{"compound": "H2O on the mixed aluminum/ruthenium-terminated RuAl (110) surface", "method": "r²SCAN+rVV10//rev-vdW-DF2", "remark": "the same calculation in rev-vdW-DF2 missed its lab check on binding energies; the slab's lower magnetic state isn't used", "harmonic free energy of adsorption at 10 Pa (200 °C) [eV]": 0.39, "harmonic free energy of adsorption at 10 Pa (300 °C) [eV]": 0.60, "harmonic free energy of adsorption at 10 Pa (400 °C) [eV]": 0.80}
{"compound": "adsorbed CH3Cl on the Al-terminated ZrAl3(110) slab in the D0₂₃ structure", "method": "r²SCAN+rVV10//rev-vdW-DF2", "remark": "the same calculation in rev-vdW-DF2 missed its lab check on binding energies", "harmonic free energy of adsorption at 10 Pa (200 °C) [eV]": 0.64, "harmonic free energy of adsorption at 10 Pa (300 °C) [eV]": 0.84, "harmonic free energy of adsorption at 10 Pa (400 °C) [eV]": 1.04}
{"compound": "AlH3(N(CH3)3) adsorbed on Al-terminated Ni2Al3(10-11)", "method": "RPBE//rev-vdW-DF2", "remark": "the same calculation in rev-vdW-DF2 missed its lab check on binding energies", "harmonic free energy of adsorption at 10 Pa (200 °C) [eV]": 0.11, "harmonic free energy of adsorption at 10 Pa (300 °C) [eV]": 0.39, "harmonic free energy of adsorption at 10 Pa (400 °C) [eV]": 0.67}
{"compound": "Ni(CO)4 on Al-terminated NiAl(100)", "method": "rev-vdW-DF2", "remark": "this method missed its lab check on binding energies; some starts fell apart, so it may be short-lived", "harmonic free energy of adsorption at 10 Pa (200 °C) [eV]": -0.70, "harmonic free energy of adsorption at 10 Pa (300 °C) [eV]": -0.40, "harmonic free energy of adsorption at 10 Pa (400 °C) [eV]": -0.10}
{"compound": "AlH2(CH3) on Al/Cu-terminated η2-CuAl(001) (axis setting b < c < a)", "method": "optB88-vdW//rev-vdW-DF2", "remark": "the same calculation in rev-vdW-DF2 missed its lab check on binding energies", "harmonic free energy of adsorption at 10 Pa (200 °C) [eV]": -0.89, "harmonic free energy of adsorption at 10 Pa (300 °C) [eV]": -0.63, "harmonic free energy of adsorption at 10 Pa (400 °C) [eV]": -0.37}
{"compound": "Co(EtCp)2 adsorbed on Co/Si-terminated CoSi2(110)", "method": "rev-vdW-DF2", "remark": "this method missed its lab check on binding energies", "harmonic free energy of adsorption at 10 Pa (200 °C) [eV]": -0.20, "harmonic free energy of adsorption at 10 Pa (300 °C) [eV]": 0.11, "harmonic free energy of adsorption at 10 Pa (400 °C) [eV]": 0.41}
{"compound": "HCHO adsorbed on Si/Ti-terminated Ti5Si3(0001)", "method": "optB88-vdW//rev-vdW-DF2", "remark": "the same calculation in rev-vdW-DF2 missed its lab check on binding energies; the program warned about an electronic state", "harmonic free energy of adsorption at 10 Pa (200 °C) [eV]": -1.84, "harmonic free energy of adsorption at 10 Pa (300 °C) [eV]": -1.58, "harmonic free energy of adsorption at 10 Pa (400 °C) [eV]": -1.32}
{"compound": "CHCCHO adsorbed on Rh(100)", "method": "RPBE//rev-vdW-DF2", "remark": "the same calculation in rev-vdW-DF2 missed its lab check on binding energies", "harmonic free energy of adsorption at 10 Pa (200 °C) [eV]": -1.21, "harmonic free energy of adsorption at 10 Pa (300 °C) [eV]": -0.90, "harmonic free energy of adsorption at 10 Pa (400 °C) [eV]": -0.59}
{"compound": "cyclo[C(CH3)(SiCl3)CHCHCHCH]/HfSi(210) (Si termination, b < c < a)", "method": "optB88-vdW//rev-vdW-DF2", "remark": "the same calculation in rev-vdW-DF2 missed its lab check on binding energies", "harmonic free energy of adsorption at 10 Pa (200 °C) [eV]": 0.23, "harmonic free energy of adsorption at 10 Pa (300 °C) [eV]": 0.54, "harmonic free energy of adsorption at 10 Pa (400 °C) [eV]": 0.84}
{"compound": "Al(dmap)(CH3)2 adsorbed on Al/Cu-terminated θ-CuAl2(101)", "system": "dmap: 1-dimethylamino-2-propoxide", "method": "r²SCAN+rVV10//rev-vdW-DF2", "remark": "the same calculation in rev-vdW-DF2 missed its lab check on binding energies", "harmonic free energy of adsorption at 10 Pa (200 °C) [eV]": -0.26, "harmonic free energy of adsorption at 10 Pa (300 °C) [eV]": 0.02, "harmonic free energy of adsorption at 10 Pa (400 °C) [eV]": 0.29}
{"compound": "Ir(cod)Cp adsorbed on Ir(211)", "system": "cod: 1,5-cyclooctadiene", "method": "RPBE//rev-vdW-DF2", "remark": "the same calculation in rev-vdW-DF2 missed its lab check on binding energies; an adsorbate's ring lies on the surface, and has nearly left its metal", "harmonic free energy of adsorption at 10 Pa (200 °C) [eV]": 0.21, "harmonic free energy of adsorption at 10 Pa (300 °C) [eV]": 0.52, "harmonic free energy of adsorption at 10 Pa (400 °C) [eV]": 0.83}
{"compound": "SiI3OCH3 on the Si-terminated ZrSi2(021) surface (axes c < a < b)", "method": "rev-vdW-DF2", "remark": "this method missed its lab check on binding energies", "harmonic free energy of adsorption at 10 Pa (200 °C) [eV]": 0.54, "harmonic free energy of adsorption at 10 Pa (300 °C) [eV]": 0.83, "harmonic free energy of adsorption at 10 Pa (400 °C) [eV]": 1.10}